* substitutional Hf on the Ta site in amorphous Ni50Ta50, mean over sites: DFT (r2SCAN) (remark: not checked against measurements; a learned potential made the glass; only 2 sites gave a value) substitution energy relative to bulk Hf and bulk Ta 0.04 eV
* substitutional Ru on the Si site 0.5 Å below the Si/Ti-terminated C54-TiSi2(131) surface, axes a < b < c, Ru relaxes off the site: r²SCAN+rVV10 on rescaled rev-vdW-DF2 geometries (remark: the same calculation in rev-vdW-DF2 missed its lab check on pure metals; a host atom moved far off its site) formation energy of substitutional Ru on the Si site (referenced to the elemental solids) 0.26 eV, segregation energy relative to the equivalent site 4.6 Å below the surface (negative if this site is favored) -1.18 eV
* Pd_Ru defect 2.3 Å below the Ru(10-11) surface: rev-vdW-DF2 (remark: this method missed its lab check on pure metals) formation energy of substitutional Pd on the Ru site (referenced to the elemental solids) 0.82 eV, segregation energy relative to the equivalent site 4.4 Å below the surface (negative if this site is favored) 0.31 eV
* Nb_Si in TaSi2(10-12) (Si termination, depth 4.2 Å): rev-vdW-DF2 (remark: this method missed its lab check on pure metals) formation energy of substitutional Nb on the Si site (referenced to the elemental solids) 1.84 eV
* substitutional Sn on the Ni site in amorphous Ni50Zr50, mean over sites: DFT (r2SCAN) (remark: not checked against measurements; a learned potential made the glass; only 2 sites gave a value) substitution energy relative to bulk Sn and bulk Ni 0.34 eV
* substitutional Nb on the Ru site in amorphous Ru50Ti50, mean over sites: PBEsol on r²SCAN geometries (remark: not checked against measurements; a learned potential made the glass) substitution energy relative to bulk Nb and bulk Ru 0.68 eV
* substitutional Sn at the Si site 5.1 Å below the Si/Ti-terminated Ti5Si3(0001) surface: RPBE on rescaled rev-vdW-DF2 geometries (remark: the same calculation in rev-vdW-DF2 missed its lab check on pure metals) impurity formation energy E_form for Sn in place of Si, relative to the elemental solids α-Sn and Si 1.59 eV
* S substituting for one Si atom at a depth of 3.8 Å in Co/Si-terminated CoSi2(110): RPBE on rescaled rev-vdW-DF2 geometries (remark: the same calculation in rev-vdW-DF2 missed its lab check on pure metals) S-for-Si substitutional energy with μ(S) = E(H2S, gas) − E(H2, gas) and μ(Si) = E(solid Si) per atom 1.36 eV